{"compound": "amorphous oxide of In and Ga in the atomic ratio 3:1", "system": "Ga atom (with a share of the trapped electrons; neighbours O at 1.85, 1.88 and 1.93 Å; nearest metal In at 2.56 Å; 4.25 Å from the defect) at interstitial H (charge -1; as a hydroxyl; nearest metals In at 2.7 Å, In at 2.7 Å, In at 2.7 Å, Ga at 2.8 Å and In at 3.2 Å)", "method": "HSE06 ΔSCF on r2SCAN geometries", "remark": "not checked against measurements; a learned potential made the glass; metals trap two of the electrons, and in HSE06 such forms are almost never as stable as charge +1; includes a lasting rearrangement of the glass; without the cell's charged background, about 0.2 eV higher per unit of positive charge", "core-level Ga 2p binding-energy shift (relative to its element's mean in the defect-free film) [eV]": -0.19}
{"compound": "SiH₃CH₃ adsorbate on the Co/Si-terminated CoSi(100) facet", "method": "rev-vdW-DF2", "shortest bond from adsorbate Si to surface Co [Å]": 2.23, "shortest bond from adsorbate Si to surface Si [Å]": 2.54, "shortest bond from adsorbate H to surface Si [Å]": 1.73, "shortest bond from adsorbate H to surface Co [Å]": 1.53, "C-H bond length within the adsorbate [Å]": 1.10, "C-Si bond length within the adsorbate [Å]": 1.88}
{"compound": "gaseous triisopropoxooxovanadium (VO(OiPr)3)", "system": "C atom (bonded to 3 H and C; one of 6 alike), molecule in vacuo", "method": "PBEsol ΔSCF on r2SCAN+rVV10 geometries", "remark": "its lab check passed, but lacked some of these elements", "core-level C 1s binding energy (from the vacuum level, calibrated to one measured line) [eV]": 290.33, "core-level C 1s binding-energy shift (relative to C bonded to 4 H in gaseous CH4) [eV]": -0.51}
{"compound": "wurtzite aluminum nitride", "space_group": "P6₃mc", "system": "Naᵢ defect, ground-state configuration along the migration path", "method": "HSE06 hybrid DFT", "remark": "depends on the cell's size; not checked against measurements", "relaxation volume (charge +1, Fermi level at the valence band top) [Å³]": 9.8, "relaxation volume (charge +1, Fermi level at the conduction band bottom) [Å³]": 16.8}
{"compound": "amorphous oxide of Ga and Zn in the atomic ratio 1:5", "system": "O atom (bonded to 3 Ga and 1 Zn; to 1 Ga and 3 Zn without the defect; 2.38 Å from the defect) at an O vacancy holding one H (charge -1; as H on metal; the missing O was bonded to 2 Ga and 1 Zn; nearest metals Ga at 1.7 Å, Zn at 1.8 Å, Ga at 2.5 Å, Zn at 3.1 Å and Zn at 3.3 Å)", "method": "LAK on r2SCAN geometries", "remark": "such values missed their lab check; a learned potential made the glass; metals trap two of the electrons, and in HSE06 such forms are almost never as stable as charge +1", "quadrupole coupling C_Q of ¹⁷O [MHz]": 2.54}
{"compound": "polar orthorhombic HfO₂ (space group Pca2₁)", "system": "(111) film, ε_biax = 0%, homogeneous ferroelectric switching, layer-swapping path (polar to spacer, spacer to polar)", "method": "r2SCAN+rVV10", "mean travel of the anions relative to the cations [Å]": 0.572, "effective charge of an anion over its travel [e]": -1.95}
{"compound": "amorphous GeO2", "system": "reaction Ge-O + H2 → Ge-H + H-O of one molecule with one Ge-O bond, at one 1.77 Å bond picked for a low transition state, with the attacked Ge bonded to 4 O, and the leaving O to 2 Ge at an angle of 116° to the bond", "method": "PBE0-D3(BJ) on r2SCAN+rVV10 geometries", "remark": "the same calculation in r2SCAN+rVV10 missed its lab check on reaction energies; a learned potential made the glass; reducing the cations instead may be far more favourable", "reaction energy (from the free gas and the empty glass, negative if favourable) [eV]": -0.22}
{"compound": "diamond cubic silicon", "system": "Clᵢ defect, charge state +1", "method": "DFT (PBEsol)", "remark": "from a small supercell, whose images affect the defect strongly", "distance from Cl to Si (the 2 nearest Si) [Å]": 2.16, "distance from Cl to Si (the 3rd to 4th nearest Si) [Å]": 2.79}
{"compound": "B20 rhenium monosilicide", "system": "relaxed using the r2SCAN functional", "method": "HSE06 hybrid DFT", "ballistic conductance per area (across the (001) plane) [×10¹⁵ S/m²]": 0.521, "ballistic conductance per area (across the (110) plane) [×10¹⁵ S/m²]": 0.494, "ballistic conductance per area (across the (111) plane) [×10¹⁵ S/m²]": 0.503}
{"compound": "gas-phase dissociative ionization e⁻ + Si(tBu)F3 → SiF3 + tBu⁺ + 2 e⁻", "method": "B2GP-PLYP-D3(BJ)//ωB97X-D3(BJ)", "remark": "not checked against measurements", "thermochemical threshold energy at 0 K [eV]": 10.57}
{"compound": "isolated neutral S–Nb atom pair", "system": "lowest state found, referenced to the free atoms", "method": "scalar-relativistic MP2", "remark": "not checked against measurements", "interaction energy (2 Å apart) [eV]": -5.471}
{"compound": "ZrO₂:Ba (Pca2₁, 3.12% cation-site substitution, 1.56% of O sites vacant for charge balance)", "system": "lattice-matched to the polar phase's (111) plane under -2% biaxial strain, own minimum-energy orientation, cation disorder from a single Zr₃₁BaO₆₃ SQS", "method": "DFT (PBEsol)", "remark": "not checked against measurements", "shortest edge of the pseudocubic cell [Å]": 5.017, "middle edge of the pseudocubic cell [Å]": 5.060, "longest edge of the pseudocubic cell [Å]": 5.231}
{"compound": "dissociative electron capture by gaseous PbH₂ to give PbH⁻ and atomic hydrogen", "method": "ωB97M-V//ωB97X-D3(BJ)", "remark": "not checked against measurements", "thermochemical threshold energy at 0 K [eV]": 1.39}
{"compound": "antipolar orthorhombic (Pbca) Hf0.5Zr0.5O2 with Y on 6.25% of the cation sites and F on 3.12% of the anion sites", "system": "stress-free, one quasi-random Hf15Zr15Y2O62F2 cell", "method": "r2SCAN+rVV10", "mean Bader charge of Y [e]": 2.26, "mean Bader charge of Hf [e]": 2.73, "mean Bader charge of Zr [e]": 2.69, "mean Bader charge of O [e]": -1.36, "mean Bader charge of F [e]": -0.82}
{"compound": "β-Si3N4(0001) with 6.0 NH2 and 6.0 NH per nm²", "system": "surface N atom (bonded to H and Si, and to Si of the adsorbate; donating an H bond to N; level with the adsorbate-free surface's top heavy atom) beside the adsorbed product of the step N-SiH2(NEt2)* + H → N-SiH2(NEtCHMe)* + H2 (earlier: SiH2(NEt2)2 binds at N-H and loses NEt2 as HNEt2), coverage 0.67 per nm²", "method": "r2SCAN+rVV10", "remark": "the product may have lower forms", "bond length N-H [Å]": 1.02, "bond length N-Si [Å]": 1.73, "bond length N-Si (to the adsorbate) [Å]": 1.70, "hydrogen-bond length from H to its acceptor (donated to N) [Å]": 2.02}
{"compound": "zinc-blende GeSi", "space_group": "F-43m", "system": "Ta on Ge's site, in the growth that favours it most, with chemical potentials relative to the elements of -1.38 eV for Ta and 0 eV for Ge", "method": "r2SCAN with HSE06 band edges", "remark": "not checked against measurements", "formation energy with Fermi level at valence band top (charge +1) [eV]": 4.61, "formation energy with Fermi level at valence band top (charge 0) [eV]": 4.69, "formation energy with Fermi level at valence band top (charge -1) [eV]": 5.24, "formation energy with Fermi level at valence band top (charge -2) [eV]": 6.83, "formation energy with Fermi level in mid gap [eV]": 4.69}
{"compound": "reaction Mo(PhEt)* + O* → Mo(cyclo[C(CHCH3)CHCHCHCHCH])* + OH* on Mo(110)", "system": "PhEt: ethylbenzene", "method": "optB88-vdW//rev-vdW-DF2", "remark": "this method puts whole depositions too far uphill", "reaction energy (each species adsorbed separately) [eV]": 0.71}
{"compound": "α-gallium nitride", "system": "Fᵢ-Mg_Ga pair, lowest-energy configuration for each charge state", "method": "DD-r2SCAN", "remark": "not checked against measurements", "transition level above valence band (0/-1) [eV]": 1.25, "pressure coefficient of the transition level's height above the valence band (0/-1) [meV/GPa]": 0, "pressure coefficient of the transition level's depth below the conduction band (0/-1) [meV/GPa]": 38}
{"compound": "hcp ruthenium", "space_group": "P6₃/mmc", "method": "RPBE + Boltzmann transport", "phonon-limited resistivity at 373 K (along a) [μΩ cm]": 9.95, "phonon-limited resistivity at 373 K (along c) [μΩ cm]": 7.67, "phonon-limited resistivity at 373 K (averaged over directions) [μΩ cm]": 9.05}
{"compound": "aqueous conversion of [Cu(HSO4)(H2O)3] (distorted seesaw, singlet, ligand bound by 1 sulfuryl O, protonated at sulfuryl O) to [Cu(HSO4)(H2O)] (linear, singlet, ligand bound by 1 sulfuryl O, protonated at sulfuryl O)", "system": "balanced by liquid water; ligand, in any protonation state: sulfate", "method": "ωB97M-V/SMD//B3LYP-D4 with no outer waters", "remark": "not checked against measurements", "standard Gibbs energy change at 25 °C [kJ/mol]": 3.6}
{"compound": "amorphous InGaZnO₄", "system": "O atom (bonded to 2 Ga and 1 Zn; 2.78 Å from the defect) at an O vacancy holding one H (charge +1; as H on metal; the missing O was bonded to 2 Ga and 1 Zn; nearest metals Ga at 1.8 Å, Zn at 2.0 Å, Ga at 2.8 Å, Zn at 3.2 Å and In at 3.3 Å)", "method": "r2SCAN meta-GGA", "remark": "not checked against measurements; a learned potential made the glass; without the cell's charged background, about 0.2 eV higher per unit of positive charge; with the core hole its sign may differ", "initial-state O 1s binding-energy shift (relative to its element's mean in the defect-free film) [eV]": 0.04, "initial-state O 1s binding-energy shift (relative to the same atom without the defect) [eV]": -0.09}
{"compound": "isolated neutral S–As atom pair", "system": "lowest state found, referenced to the free atoms", "method": "scalar-relativistic PBE0", "remark": "not checked against measurements", "interaction energy (1.1 Å apart) [eV]": 57.09, "interaction energy (1.2 Å apart) [eV]": 35.79, "interaction energy (1.3 Å apart) [eV]": 21.16, "interaction energy (1.4 Å apart) [eV]": 11.32, "interaction energy (1.5 Å apart) [eV]": 4.890, "interaction energy (1.6 Å apart) [eV]": 0.811}
{"compound": "gas-phase dissociation isoprene⁺ → CH3C(CH2)CHCH + H⁺", "system": "parent molecule: 2-methyl-1,3-butadiene", "method": "ωB97M-V//ωB97X-D3(BJ)", "remark": "not checked against measurements", "dissociation energy at 0 K [eV]": 9.62}
{"compound": "the reaction Ti(HF)(NH)F2* → Ti(NH)F2* + HF* on N/Ti-terminated TiN(100)", "method": "harmonic transition-state theory on optB88-vdW//rev-vdW-DF2", "remark": "the same calculation in rev-vdW-DF2 missed its lab check on barriers; freeing the products takes more than this barrier; no saddle, as the path falls straight to the products; a reactant or product has no intact minimum", "log10 of the forward rate constant in s⁻¹ (200 °C)": 11.6, "log10 of the forward rate constant in s⁻¹ (300 °C)": 11.9, "log10 of the forward rate constant in s⁻¹ (400 °C)": 12.1}
{"compound": "C54 TiSi2(001) / C11b WSi2(110) junction", "system": "listed from the bottom up, strained by up to 2.7%, close-packed rows parallel, with a the shortest axis and c the longest", "method": "PBEsol + Landauer transport", "remark": "the same calculation in r2SCAN missed its lab check on sharp joins of pure metals; an idealized interface; sensitive to the cell, as the crystal has few channels", "specific resistance [fΩ m²]": 8.42, "mean electron reflection probability (incident from the lower TiSi2) [%]": 85.9, "mean electron reflection probability (incident from the upper WSi2) [%]": 46.3, "Landauer conductance per area [×10¹⁵ S/m²]": 0.07846}
{"compound": "W (110), bare", "system": "reaction Hf(MeCp)2Me(OMe) → Hf(MeCp)2(OMe)* + Me* (Hf(MeCp)2Me(OMe) = methoxo(methyl)bis(methylcyclopentadienyl)hafnium) at a full inhibitor layer of pyridine (bound by pyridine → C5H4N* + ½ H2; 4.7 per nm²), less one molecule per cell,, surface cell area 1.48 nm²", "method": "r2SCAN+rVV10", "Bader charge of the reacting W atom at the transition state [e]": 0.51, "Bader charge of the reacting Hf atom at the transition state [e]": 2.24, "Bader charge of the reacting C atom at the transition state [e]": -0.37}
{"compound": "one Zr adatom on free-standing monolayer 1H-MoS₂ with one Mo replaced by Nb", "method": "HSE06+rVV10 on r2SCAN+rVV10 geometries", "remark": "not checked against measurements; assumes that the spin changes freely", "barrier to pass through the sheet from where it lands [eV]": 2.80}
{"compound": "gaseous Mo(NMe2)3", "system": "name: tris(dimethylamido)molybdenum", "method": "binary-encounter-Bethe (BEB) theory on Hartree-Fock orbitals with an ωB97M-V threshold", "remark": "not checked against measurements; Hartree-Fock's electronic state may differ from DFT's", "total electron-impact ionization cross section at 50 eV [Å²]": 26.5, "total electron-impact ionization cross section at 70 eV [Å²]": 28.2, "total electron-impact ionization cross section at 100 eV [Å²]": 27.6, "total electron-impact ionization cross section at 200 eV [Å²]": 22.1, "total electron-impact ionization cross section at 500 eV [Å²]": 13.0, "total electron-impact ionization cross section at 1000 eV [Å²]": 7.92}
{"compound": "gas-phase reaction MoO2Cl2 + SiH4 → MoO2HCl + SiH3Cl", "method": "ωB97M-V//PBE0-D3(BJ)", "remark": "not checked against measurements", "activation enthalpy at 298 K (one step, from separated reactants) [kJ/mol]": 106.9, "Gibbs energy of activation at 298 K and 1 bar (one step, from separated reactants) [kJ/mol]": 148, "Gibbs energy of activation at 500 K and 1 bar (one step, from separated reactants) [kJ/mol]": 177, "Gibbs energy of activation at 700 K and 1 bar (one step, from separated reactants) [kJ/mol]": 206}
{"compound": "(0001)-oriented wurtzite Al₀.₆₇Sc₀.₃₃N between shorted (111)-oriented aluminum electrodes", "system": "8 cation planes thick, ordered alloy with zigzag chains of the rarer cation, fcc Al strained to fit the film, abrupt single-domain model, with 1/3 N added for each outermost cation at its top interface, polarized toward the top interface, at the interface that the polarization points away from", "method": "r2SCAN+rVV10", "remark": "not checked against measurements; an electrode reconstructed", "areal density of contacts from the film's N to the electrode's Al [per nm²]": 10.9, "shortest length of contacts from the film's N to the electrode's Al [Å]": 1.92, "mean length of contacts from the film's N to the electrode's Al [Å]": 1.95, "areal density of contacts from the film's Sc to the electrode's Al [per nm²]": 14.5, "shortest length of contacts from the film's Sc to the electrode's Al [Å]": 2.93, "mean length of contacts from the film's Sc to the electrode's Al [Å]": 3.24}
{"compound": "the gas-phase dissociative ionization e⁻ + SiMe2(SMe) → SiMe2 + SMe⁺ + 2 e⁻", "method": "ωB97M-V//ωB97X-D3(BJ)", "remark": "not checked against measurements", "thermochemical threshold energy at 0 K [eV]": 11.76}
{"compound": "gaseous CrI3⁺", "system": "quintet, rearranged, cation of: chromium triiodide", "method": "ωB97X-D3(BJ)", "harmonic wavenumber (mode 1 of 6 in ascending order) [cm-1]": 26, "harmonic wavenumber (mode 2 of 6 in ascending order) [cm-1]": 48, "harmonic wavenumber (mode 3 of 6 in ascending order) [cm-1]": 103, "harmonic wavenumber (mode 4 of 6 in ascending order) [cm-1]": 183, "harmonic wavenumber (mode 5 of 6 in ascending order) [cm-1]": 244, "harmonic wavenumber (mode 6 of 6 in ascending order) [cm-1]": 335}